one Pt atom on a free-standing pristine ZrS2 monolayer with the octahedral 1T structure by RPBE on r²SCAN+rVV10 geometries (remark: the same calculation in r2SCAN+rVV10 missed its lab check; may not be converged) -> energy relative to the free atom (at the transition state for passing through) -1.83 eV
2H-AlN, La replacing Al (La_Al), defect conc. 1E20/cm³, charge 0 by HSE06 (partly with r²SCAN force constants) + T-matrix and Boltzmann transport (remark: the same calculation in r2SCAN missed its lab check; from a small supercell, whose images affect the defect strongly) -> lattice thermal conductivity at 300 K (perpendicular to c) 105 W/(m K), lattice thermal conductivity at 300 K (along c) 110 W/(m K)
cubic Nb (Im-3m), migration of a substitutional Ti impurity atom into a neighboring V_Nb, jump vector (0.5, 0.5, 0.5) in fractional coordinates, jump length 2.86 Å by DFT (r2SCAN) (remark: not checked against measurements) -> energy barrier 0.61 eV
monoclinic HfO2, vacancy–Nb defect pair (V_O–Nb_Hf), O site with Hf coordination number 3 and average bond distance 2.08 Å, supercell moment 0 μB for charge +3, 1 μB for charge +2 by DD-r²SCAN (remark: the pair isn't bound at some charges; the host also self-traps holes; such barriers missed their lab check, and real ones can be far lower) -> classical capture barrier from the configuration-coordinate curves (hole capture at charge +2) 1.46 eV, Marcus capture barrier (hole capture at charge +2) 1.15 eV
gas-phase fragmentation of the MoO2(OH)⁻ anion to MoO(OH)⁻ and atomic oxygen by ωB97M-V//ωB97X-D3(BJ) (remark: not checked against measurements) -> dissociation energy at 0 K 7.06 eV
distorted cubic TaN(100) without adsorbates, O atom (in OH; bonded to H, and to Ta of the surface) of reacted acetic acid (split into C2H3O (on Ta) and OH (on Ta)), coverage 0.65 × 10¹⁴ cm⁻² by r²SCAN+rVV10 (remark: the thin slab distorts; the surface is metastable, as it has a lower form; other products may be lower) -> bond length O-H 0.96 Å, bond length O-Ta (to the surface) 1.95 Å, height above the adsorbate-free surface's top heavy atom 1.5 Å
gaseous ScI2, name: scandium diiodide by ωB97X-D3(BJ) -> Hirshfeld charge on the Sc atom 0.53 e, Hirshfeld charge on each I atom -0.26 e, Hirshfeld spin population on the Sc atom 0.98, Hirshfeld spin population on each I atom 0.01
M-phase (P21/c) ZrO2 (101) film with 8 layers of metal ions and vacuum on both sides, before adsorption by r²SCAN+rVV10 (remark: this method missed its lab check) -> change from the bulk in the spacing between cation layers 1 and 2 (counted from the surface, mean of both faces) -26.3 %, change from the bulk in the spacing between cation layers 2 and 3 (counted from the surface, mean of both faces) 17.4 %, change from the bulk in the spacing between cation layers 3 and 4 (counted from the surface, mean of both faces) -3.9 %, change from the bulk in the spacing between cation layers 4 and 5 (counted from the surface, mean of both faces) 3.6 %
α-cristobalite SiO2(101) with 4.9 single silanols per nm², surface O atom (bonded to Si, and to Hf of the adsorbate; 0.4 Å below the adsorbate-free surface's top heavy atom) beside the adsorbed product of the step O-Hf(C5H5)(NMe2)2* + H2O → O-Hf(NMe2)2(OH)* + CpH (earlier: HfCp(NMe2)3 binds at O-H and loses NMe2 as HNMe2), coverage 0.61 per nm² by r²SCAN on r²SCAN+rVV10 geometries (remark: the product may have lower forms) -> Bader charge of O (ground state) -1.46 e, Bader charge of O (with the core hole, counting its charge) -0.83 e
polar o-HfO2 with 12.5% of the cations replaced by B and 3.12% of the O sites left vacant as compensation, σ = 0, Hf28B4O62 SQS (one configuration), monodomain, direction 1 = longest axis, direction 3 = +P defined from the fluorite structure by r²SCAN+rVV10 (remark: not checked against measurements) -> piezoelectric constant d33 -1.3 pm/V, piezoelectric constant d31 -3.0 pm/V, piezoelectric constant d32 -1.0 pm/V, piezoelectric constant d15 -3.5 pm/V, piezoelectric constant d24 4.0 pm/V, piezoelectric constant d33,f of a clamped film (along c) -2.49 pm/V
orthorhombic ZrCuGe (Pnma), r2SCAN-optimized geometry with lattice parameters b < a < c by DFT (r2SCAN) -> mean Fermi velocity 3.98 ×10⁵ m/s
Ge(SiH3)2(OH)-H + HF (Ge-H cleavage in water, SiGe cluster model), microsolvated by 3 extra waters, 1 mol/L etchant, associative route by PBE0-D3(BJ)/SMD//B3LYP-D4 (remark: this method missed its lab check; ωB97M-V's barriers for Ge and SiGe are far above those from measured etch rates) -> Gibbs energy barrier at 25 °C (largest rise from the reactants or any minimum reached first) 117.6 kJ/mol, log10 of the Eyring rate per bond in s⁻¹ (25 °C, 1 mol/L of etchant) -7.8